DFT results

Formula	Case	Method	Remark	Result
TiN(111), with a full layer of O in the places of the next N, and H on one O in three	C atom (in C2H7N, which has no bond to the surface; bonded to 3 H and N; one of 2 alike) of reacted Sn(NMe2)4 (split into C6H20N3Sn (with H2 from the slab, with no bond to the surface) and C2H7N (with H from the slab, with no bond to the surface)), coverage 1.08 per nm²	r2SCAN ΔSCF on r2SCAN+rVV10 geometries	not checked against measurements; an idealized termination; other products may be lower	initial-state part of the C 1s shift (relative to C bonded to 3 H and N in gaseous Sn(NMe2)4, after adding the adsorbate-free surface's work function) -0.25 eV
Ru(0001)-p(2×2)-O (θ = 1/4, hcp sites)	C atom (bonded to 3 H and Si; one of 2 alike) of intact adsorbed SiMe2(NMe2)2, at a coverage of 0.99/nm²	r2SCAN ΔSCF on r2SCAN+rVV10 geometries	not checked against measurements	initial-state part of the C 1s shift (relative to C bonded to 3 H and Si in gaseous SiMe2(NMe2)2, after adding the adsorbate-free surface's work function) 1.50 eV
Mo(110), with half a layer of O in threefold hollows (2×1)	C atom (in C2H5S; bonded to 3 H and C) of reacted EtSH (split into C2H5S (on Mo) and H (on Mo)), coverage 0.89 per nm²	r2SCAN ΔSCF on r2SCAN+rVV10 geometries	not checked against measurements; other products may be lower	initial-state part of the C 1s shift (relative to C bonded to 3 H and C in gaseous EtSH, after adding the adsorbate-free surface's work function) 0.87 eV
corundum (Al2O3)	O vacancy neighboring C at the Al position (VO–CAl), charge +3, atom: C with 3 O at 1.29 to 1.30 Å, part of the defect	r2SCAN ΔSCF	such values missed their lab check	initial-state part of the C 1s shift (relative to C on Al's site at charge +1) 0.50 eV